Computed values

compound & case & functional & remark & result \\
\hline
pristine W(110) & reaction [C4H9S]* + AlCl3 → Cl* + [C4H9S]AlCl2* at a full inhibitor layer of butanethiol (bound by BuSH → C4H9S* + ½ H2; 6.1 per nm²), less one molecule per cell,, 1.48 nm² cell, gas at 10 Pa & transition-state theory on r2SCAN+rVV10 & not checked against measurements; from a constrained structure, not a true saddle; other bonds change too; the reference layer relaxed to a lower form; the top may be a constrained point on the way into the layer; with estimated vibrations & base-10 logarithm of the reverse rate coefficient in s⁻¹ at 250 °C -2.6 \\
Si(100)-(2×1) with H-Si-Si-H surface dimers (one H per dimer atom) & reaction C4H10O3P* + H2 → BuPO3H2 + H* at a full inhibitor layer of butylphosphonic acid (bound by BuPO3H2 + H* → PC4H10O3* + H2; 5.1 per nm²), 1.18 nm² cell, gas at 10 Pa & transition-state theory on ωB97M-V//r2SCAN+rVV10 & r2SCAN+rVV10 missed its lab check on layers' densities and losses; an upper limit; from a constrained structure, not a true saddle; with estimated vibrations & log10 of the site-normalised net rate (s⁻¹) at 150 °C, parallel reactions not considered -30.0; log10 of the site-normalised net rate (s⁻¹) at 250 °C, parallel reactions not considered -23.6; log10 of the site-normalised net rate (s⁻¹) at 350 °C, parallel reactions not considered -19.1; log10 of the site-normalised net rate (s⁻¹) at 450 °C, parallel reactions not considered -15.9 \\
amorphous Al2O3 film surface with an areal OH density of 7.2/nm² & bis(tert-butylimido)bis(dimethylamido)molybdenum adsorbed on a full inhibitor layer of acetic acid (bound by AcOH + OH* → C2H3O2* + H2O; 5.4 per nm²), 1.11 nm² cell & HSE06-D3(BJ)//r2SCAN+rVV10 & not checked against measurements; crowded by its periodic images; one patch of a glass that a learned potential made; the reference layer relaxed to a lower form; the slab has a lower form & adsorption energy for molecular (undissociated) adsorption, negative if favorable -0.88 eV \\
amorphous HfO2 film surface with an areal OH density of 6.7/nm² & (cyclopentadienyl)indium adsorbed on a full inhibitor layer of (dimethylamino)trimethylsilane (bound by SiMe3(NMe2) + H* → SiC3H9* + C2H7N; 2.5 per nm²), 1.19 nm² cell & HSE06-D3(BJ)//r2SCAN+rVV10 & not checked against measurements; one patch of a glass that a learned potential made & adsorption energy for molecular (undissociated) adsorption, negative if favorable -0.75 eV \\
TiN(100) (clean surface) & tricarbonyl(trimethylenemethane)ruthenium adsorbed on a full inhibitor layer of pentanenitrile (bound by BuCN → C5H8N* + ½ H2; 2.8 per nm²), less one molecule per cell,, 1.78 nm² cell & r2SCAN+rVV10 & not checked against measurements & adsorption energy for molecular (undissociated) adsorption, negative if favorable -1.39 eV \\
hydroxylated rutile SnO2(110), with 4.7 terminal OH and 4.7 bridging OH per nm² & reaction O-H* + RuO4 → O-RuO3(OH)*, 1.29 nm² cell, gas at 10 Pa & transition-state theory on rev-vdW-DF2//r2SCAN+rVV10 & this method missed its lab check on sticking probabilities; includes a surface proton's move; sensitive to the slab's thickness; the product is barely a minimum & base-10 logarithm of the reverse rate coefficient in s⁻¹ at 250 °C 12.6 \\
pristine Ru(0001) & H2 adsorbed on a full inhibitor layer of 1,3-dimethylimidazol-2-ylidene (bound by IMe → C5H7N2* + ½ H2; 3.8 per nm²), 1.57 nm² cell, gas at 10 Pa & transition-state theory on rev-vdW-DF2//r2SCAN+rVV10 & r2SCAN+rVV10 missed its lab check on layers' densities and losses & log10 θeq of the intact molecule at 250 °C, neglecting reactions -7.4 \\
clean CoSi2(111) terminated by a Si-Co-Si trilayer & reaction MoO2Cl2 → MoO2Cl* + Cl* at a full inhibitor layer of (dimethylamino)trimethylsilane (bound by SiMe3(NMe2) → SiC5H14N* + H*; 2.7 per nm²), less one molecule per cell,, 1.10 nm² cell & r2SCAN+rVV10 & not checked against measurements; from a constrained structure, not a true saddle & transition-state energy referenced to the reactants at infinite separation -3.02 eV; shift of the transition-state energy by the inhibitor, inhibited less uninhibited surface, each at its best site 0.27 eV \\
pristine Cu(111) & reaction [C4H9S]* + Ru(EtCp)(dmpd) → dmpd* + [C4H9S]Ru(EtCp) (Ru(EtCp)(dmpd) = (2,4-dimethylpentadienyl)(ethylcyclopentadienyl)ruthenium) at a full inhibitor layer of butanethiol (bound by BuSH → C4H9S* + ½ H2; 6.1 per nm²), 1.48 nm² cell & r2SCAN+rVV10 & not checked against measurements; a surface atom is drawn up, over an unknown barrier; an inhibitor lifts off the surface, over an unknown barrier; from a constrained structure, not a true saddle; its electronic state is in doubt & transition-state energy referenced to the reactants at infinite separation 4.98 eV; activation barrier from the adsorbed state 5.41 eV \\
amorphous Si3N4 with 4.3 NH2 and 4.3 NH per nm² & reaction N-H* + Ru(EtCp)2 → N-Ru(EtCp)* + EtCpH (Ru(EtCp)2 = bis(ethylcyclopentadienyl)ruthenium) at a full inhibitor layer of octylphosphonic acid (bound by OctPO3H2 + NH2* → PC8H18O3* + NH3; 4.3 per nm²), 1.16 nm² cell, gas at 10 Pa & transition-state theory on optB88-vdW//r2SCAN+rVV10 & not checked against measurements; from a constrained structure, not a true saddle; its edge-sharing tetrahedra may be unusually reactive; one patch of a glass that a learned potential made; other bonds change too; the final products' energy is unknown; the slab has a lower form; with estimated vibrations & log10 of the site-normalised net rate (s⁻¹) at 150 °C, parallel reactions not considered -91.6; log10 of the site-normalised net rate (s⁻¹) at 250 °C, parallel reactions not considered -74.4; log10 of the site-normalised net rate (s⁻¹) at 350 °C, parallel reactions not considered -62.7 \\
bare Mo(110) & reaction [C3H4F3S]* + MoO2Cl2 → Cl* + [C3H4F3S]MoO2Cl* at a full inhibitor layer of CF3C2H4SH (bound by CF3C2H4SH → C3H4SF3* + ½ H2; 5.9 per nm²), less one molecule per cell,, 1.54 nm² cell, gas at 10 Pa & transition-state theory on r2SCAN+rVV10 & not checked against measurements; from a constrained structure, not a true saddle; the reference layer relaxed to a lower form; the top may be a constrained point on the way into the layer; with estimated vibrations & base-10 logarithm of the Arrhenius A factor for reaction from the adsorbed precursor state in s⁻¹ at 400 °C 12.2; log10[k(400 °C)/s⁻¹] for the adsorbed precursor state reacting 4.8 \\
amorphous MoO3, OH coverage 4.1 nm⁻² (native MoOx model) & reaction O-H* + Ru(EtCp)2 → O-Ru(EtCp)* + EtCpH (Ru(EtCp)2 = bis(ethylcyclopentadienyl)ruthenium) at a full inhibitor layer of bis(dimethylamino)dimethylsilane (bound by SiMe2(NMe2)2 + H* → SiC4H12N* + C2H7N; 2.0 per nm²), 1.46 nm² cell & optB88-vdW//r2SCAN+rVV10 & not checked against measurements; a structure isn't fully relaxed; one patch of a glass that a learned potential made & ΔEr for non-interacting reactants going to non-interacting products 0.66 eV \\
(0001) surface of wurtzite CoO bearing 5.7 bridging OH groups per square nanometre, representing cobalt native oxide & reaction Mo(cht)(CO)3 → Mo(cht)(CO)2* + CO (Mo(cht)(CO)3 = tricarbonyl(cycloheptatriene)molybdenum), 1.40 nm² cell & HSE06-D3(BJ)//r2SCAN+rVV10 & r2SCAN+rVV10 missed its lab check on barriers; an approximate top, which may be no true saddle; includes a rearrangement of the surface; the adsorbed molecule has a nearly broken bond; the saddle may be that of another motion & activation barrier from the adsorbed state 1.89 eV \\
amorphous SiO2 film surface with an areal OH density of 4.1/nm² & reaction [C7H5O2]* + MoCl5 → Cl* + [C7H5O2]MoCl4 at a full inhibitor layer of benzoic acid (bound by PhCOOH + OH* → C7H5O2* + H2O; 3.4 per nm²), less one molecule per cell,, 1.45 nm² cell & r2SCAN+rVV10 & not checked against measurements; one patch of a glass that a learned potential made; the slab has a lower form & transition-state energy referenced to the reactants at infinite separation 0.88 eV; activation barrier from the adsorbed state 2.20 eV; reaction energy with the products still adsorbed, referenced to the separated reactants -0.42 eV; ΔEr for non-interacting reactants going to non-interacting products 0.19 eV \\
amorphous Ta2O5 carrying chemisorbed O-Mo(PhEt)(PhEt·H)* (from Mo(PhEt)2 + O-H*, H added to one PhEt), 4.7 OH per nm² & H2 adsorbed, 1.27 nm² cell, gas at 10 Pa & transition-state theory on HSE06-D3(BJ)//r2SCAN+rVV10 & not checked against measurements; includes a rearrangement of the surface; one patch of a glass that a learned potential made; the precursor's own reaction is doubtful; the slab has a lower form & log10 θeq of the intact molecule at 250 °C, neglecting reactions -6.7 \\